Calculated properties

C₆H₆B₂F₂O₄ in No. 2 | rVV10 (remark: doubtful) | orientationally averaged effective hole mass (harmonic average) 3.636 mₑ
Br5 Cs2 I1 Mo1 in No. 107 | AM05 | DOS near EF (about ±0.2 eV) 0.651 states/eV per atom | spin polarization near the Fermi level 100 % | highest spin moment of any atom 1.618 μB
Mo1 Pt1 Te6 V1 in No. 8 | PBEsol+DMFT | maximum dynamically screened moment of a d shell in the paramagnetic state 0.294 μB | largest instantaneous d-shell magnetic moment 1.907 μB | quasiparticle mass enhancement 1/Z 1.164
Co4 Ni3 Pt1 in No. 25, under biaxial strain of -1% in the (010) plane | HISS (remark: doubtful: the cells may be in different spin or electronic states, so their differences needn't come from the stated change) | DOS near EF (about ±0.2 eV) 0.287 states/eV per atom | spin polarization near the Fermi level -28.83 % | highest spin moment of any atom 2.303 μB
Ge1 Mo1 Si2 Ti4 in No. 44, under biaxial strain of -2.4% in the (001) plane | PBEsol | DOS near EF (about ±0.2 eV) 0.671 states/eV per atom | strain energy per atom 10.09 meV atom⁻¹ | direction-averaged in-plane stress σip (positive for tension) -4.580 GPa
Co9 Cu1 Sn2 in No. 164 | PBEsol | formation enthalpy 0.14 eV per atom
Ag4WO5 in I4/m | GAM | average volume per atom 15.6 Å3/atom
Ni1 Pt1 in No. 59, under uniaxial strain of -1% in the [001] direction | PBEsol | strain energy per atom 0.882 meV atom⁻¹ | uniaxial stress σ (positive in tension) -2.409 GPa
WCoNi2Ge2 in P4mm | PET-OMat-S (machine-learned potential) (remark: without LO-TO splitting) | highest optical phonon frequency at Γ 295 1/cm
S4 Ti1 V1 in No. 164, at the lattice parameters of HfVS₄ | PBEsol+DMFT | maximum dynamically screened moment of a d shell in the paramagnetic state 0.922 μB | largest instantaneous d-shell magnetic moment 1.923 μB | quasiparticle mass enhancement 1/Z 1.817
Ni2AgS4 in P2/m, at 9 GPa | PBEsol (remark: doubtful: it relaxed to a cell whose proportions differ from the given one's by over 8%) | average volume per atom 15.0 Å3/atom
Al1 As1 In3 P3 in No. 8, +2.4% (010) biaxial strain, out-of-plane dimension fixed | r2SCAN | calculated band gap 0.98 eV
Sn6CSe2 in C2/m | LDA (remark: doubtful: it includes the strain energy of another functional's geometry) | formation enthalpy 0.20 eV per atom
Cs1 Cu2 H4 Rb1 in No. 216 | PET-OMat-S (machine-learned potential) | Voigt–Reuss–Hill shear modulus 18.01 GPa | Young's modulus (Voigt–Reuss–Hill average) 46.03 GPa | elastic constant C11 43.85 GPa | elastic constant C12 29.85 GPa | elastic constant C44 33.22 GPa | Poisson's ratio (Voigt–Reuss–Hill average) 0.278
C1 Mo3 N1 Ru1 in No. 44, under uniaxial strain of -1% in the [100] direction | PBEsol | strain energy per atom 2.079 meV atom⁻¹ | uniaxial stress σ (positive in tension) -5.399 GPa
C4H6N6O3 in C2/c, +2.4% biaxial strain in the (001) plane | HISS | calculated band gap 4.13 eV